amorphous-phase InGaZnO₄, O atom (bonded to 1 In, 1 Ga and 1 Zn; 3.78 Å from the defect) at interstitial H (charge +1; as a hydroxyl; nearest metals Ga at 2.4 Å, Zn at 2.5 Å, In at 2.7 Å, Ga at 2.8 Å and In at 3.1 Å) by r2SCAN meta-GGA (remark: not checked against measurements; a learned potential made the glass; without the cell's charged background, about 0.2 eV higher per unit of positive charge; with the core hole its sign may differ) => O 1s XPS binding energy shift (initial-state approximation) referenced to the mean of all O sites in the defect-free film -0.10 eV, initial-state O 1s core-level binding energy shift relative to the same atom in the defect-free structure 0.05 eV